Calculated properties

Calculations on one impact of a neutral 25 eV Ar atom on initially bare TiN(100), after adding 8.4 O per nm² (incident at 0° to the surface normal, trajectory 1.91 Å from O (height 0.2 Å above the top) and 0.89 Å from N (depth 2.0 Å below the top), 0 K slab) with r²SCAN molecular dynamics (remark: one trajectory, not a mean) yield a largest depth attained by Ar along the inward normal from the uppermost host atom (negative above it) of 1.09 angstrom, a smallest projectile–N internuclear distance during the collision of 1.77 angstrom, a smallest projectile–O internuclear distance during the collision of 2.10 angstrom, a smallest projectile–Ti internuclear distance during the collision of 1.65 angstrom, a highest single-atom titanium recoil energy in the target of 7.85 eV and a highest single-atom nitrogen recoil energy in the target of 3.10 eV.
With transition-state theory on rev-vdW-DF2//r²SCAN+rVV10, we obtain for the reaction O-SbCl2* + H2S → O-SbCl(SH)* + HCl (co-reactant's ligand exchange; following O-H* + SbCl3 → O-SbCl2* + HCl; the grafted Sb is bonded to one O of the surface) on α-cristobalite SiO2(101) with 4.9 single silanols per nm² (1.63 nm² cell) (remark: r2SCAN+rVV10 missed its lab check on barriers; a higher saddle may lie on the way; the products lie above the transition state) a lg(r/s⁻¹) per free surface site, gas → TS, 1 Torr, 100 °C of -1.2, a lg(r/s⁻¹) per free surface site, gas → TS, 1 Torr, 200 °C of -0.6, a lg(r/s⁻¹) per free surface site, gas → TS, 1 Torr, 300 °C of -0.2, a lg(r/s⁻¹) per free surface site, gas → TS, 1 Torr, 400 °C of 0.1, a log10(k/s⁻¹) from the adsorbed state at 100 °C of 3.3 and a log10(k/s⁻¹) from the adsorbed state at 200 °C of 4.9.
Calculations on a nearest-neighbor V<sub>O</sub>–H<sub>i</sub> pair in monoclinic hafnium dioxide (space group P2<sub>1</sub>/c) (on O bonded to 3 Hf at 2.08 Å on average, magnetization 1 μB per cell at charge 0 and 0 μB per cell at charge -1, not the lowest-energy form at charge -1) with HISS (remark: one charge is never the lowest (negative U); one vibration describes it poorly; such barriers missed their lab check, and real ones can be far lower) yield a classical barrier to electron trapping by the defect in charge state 0, from configuration-coordinate curves of 0.15 eV and an activation barrier for capture of an electron at charge 0, Marcus model of 0.10 eV.
With rev-vdW-DF2//r²SCAN+rVV10, we obtain for the reaction O-H* + Nb(OEt)5 → O-Nb(OEt)4* + EtOH (first ligand exchange) on α-Al<sub>2</sub>O<sub>3</sub>(0001) hydroxylated to 15.3 bridging OH/nm² (simulation box cross-sectional area: 1.37 nm2) (remark: r2SCAN+rVV10 missed its lab check on barriers; the path ends above the lowest product, and the step's own rise may be far lower) a maximum rise in energy from any state to a later one on the full reaction and desorption profile of 1.47 eV.
With HSE, we obtain for a nearest-neighbor N<sub>O</sub>–Zr<sub>La</sub> pair in hexagonal lanthanum(III) oxide (space group P-3m1) (charge +1, spin 1/2, on the O site with 6 La at a mean 2.73 Å, about C1 symmetry, nucleus: O with 1 Zr at 2.13 Å and 3 La at 2.46 to 2.58 Å, 2.65 Å from the atom with the most spin) (remark: this charge is never the stable one) a principal component of A(¹⁷O) with the smallest absolute value of -8.38 MHz, a ¹⁷O A-tensor eigenvalue of intermediate magnitude of -8.51 MHz, a ¹⁷O HFC principal value A<sub>ii</sub> (greatest in magnitude) of -45.2 MHz and a core-polarization contribution to the ¹⁷O isotropic hyperfine coupling constant of 10.3 MHz.
Calculations on the reaction RuCp2* → Ru(Cp)* + (Cp)* on Ru(10-15) precovered with 11.8 H per nm² (slab area 1.69 × 10⁻¹⁴ cm² per cell) with r²SCAN+rVV10//rev-vdW-DF2 (remark: the same calculation in rev-vdW-DF2 missed its lab check on clean surfaces' barriers; an adsorbate's ring lies on the surface, and has nearly left its metal) yield an intrinsic activation energy of the surface step, from the adsorbed reactant of 0.15 eV.
With rev-vdW-DF2, we obtain for an ordered monolayer of the thiol C10H5F17S (R-SH → RS* + ½ H2, R = 1H,1H,2H,2H-perfluorodecyl) on bare Pt(111) substrate (grafting density 2.5 molecules/nm², 1 per simulation cell) (remark: not checked against measurements) a reaction energy per molecule relative to the uncoated surface and gas-phase molecules (negative = favorable) of -2.34 eV, a SAM formation energy per area vs the unfunctionalized surface and gas-phase precursor (favorable when negative) of -5.8 eV/nm² and a work function Φ of the uncoated substrate of 5.99 eV.
With r²SCAN + one-dimensional multiphonon theory with HSE06 coupling, we obtain for the V<sub>Al</sub> defect in rhombohedral perovskite lanthanum aluminum oxide (spin magnetic moments of 3 and 2 μB in charge states +2 and +1, respectively) (remark: the same atoms are lower as another defect; the spin is unsure; from an extrapolated curve; such values missed their lab check badly, and real capture can be far faster) a σ<sub>p</sub>(T = 300 K) for direct multiphonon capture of a hole at a defect of charge +1 of 7.4e-19 cm².
Calculations on gaseous SnMe3(iPr) (name: isopropyltrimethyltin) with CCSD(T)//ωB97X-D3(BJ) (remark: not checked against measurements) yield a VIE of 8.88 eV and an adiabatic ionization potential of 7.93 eV.
Calculations on the reaction Mo(C6H6)2(g) + 2 SiCl4(g) + 4 H2(g) → MoSi2(s) + 2 C6H6(g) + 8 HCl(g) with RPBE//rev-vdW-DF2 (remark: this method missed its lab check, putting depositions too far uphill) yield a reaction free energy ΔG(T = 200 °C, p<sub>i</sub> = 1 bar for each gas) of -0.03 eV.
With HSE06 ΔSCF on r²SCAN+rVV10 geometries, we obtain for a surface O atom (bonded to 3 Zr, and to Hf of the adsorbate; 1.0 Å below the adsorbate-free surface's top heavy atom) beside the adsorbed product of the step O-Hf(NEtMe)3* + H2O → O-Hf(NEtMe)2(OH)* + HNEtMe (earlier: Hf(NEtMe)4 binds at O-H and loses NEtMe as HNEtMe) on hydroxylated monoclinic ZrO<sub>2</sub> (-111) facet with 4.5 μ-OH groups per nm² (0.75 nm⁻² coverage) (remark: its lab check passed, but had no case like this; the product may have lower forms) an E<sub>B</sub>(O 1s) (adsorbate-free surface E<sub>vac</sub> = 0, calibrated to one experimental line) of 534.63 eV and a ΔBE(O 1s) vs. the substrate peak of 0.00 eV.
With HSE, we obtain for Ga on Si's site next to O on C's site in 4H-SiC (space group P63mc) (4H polytype, charge 0, spin 1/2, on the hexagonal site of Si and the quasi-cubic site of C, about C1 symmetry, nucleus: Si with 3 C at 1.85 Å, with the most spin) (remark: the isotropic part lacks core polarization) a ²⁹Si isotropic hyperfine coupling constant of -232 MHz and a ²⁹Si dipolar hyperfine coupling T (A∥ = a<sub>iso</sub> + 2T) of -55.7 MHz.